At the SevenNet-0 (machine-learned potential) level, Mn3 Ni4 Pd1 in I4/mmm (remark: doubtful: it relaxed to a cell whose proportions differ from the given one's by over 8%) shows a lowest zone-center optical phonon frequency (negative if imaginary) of 94.10 cm-1.
According to SOGGA, As1 Ge2 Mg2 P3 in Pm (P1-type order, 58% pairs of dissimilar atoms) (remark: doubtful: it includes the strain energy of another functional's geometry) has an E_f of -0.15 eV per atom.